Crystal & System & Functional & Remark & Result \\
\hline
O_i near the a-Al₂O₃/a-InGaZnO₄ interface & 0.9 Å from interface 2 in a-Al₂O₃, bonded to 2 O for q = +2 and to 3 Al for q = -2 & HISS & one site in one model; not converged with the cell's size; its depth differs with its charge; the same calculation in HSE06 missed its lab check & ε(+1/0) − E_VBM, a-InGaZnO₄ 1.74 eV \\
C-on-O substitutional defect near the amorphous SiO₂/amorphous InGaZnO₄ heterointerface & 6.4 Å into the a-InGaZnO₄ from interface 2 & DFT-HSE06 & one site in one model; a metastable level; the glass itself may hold the carrier; includes a wider rearrangement of the stack; an unsure charge correction; this method missed its lab check & ε(+5/+4) − E_VBM, a-InGaZnO₄ 0.55 eV; ε(+3/+2) − E_VBM, a-InGaZnO₄ 1.90 eV \\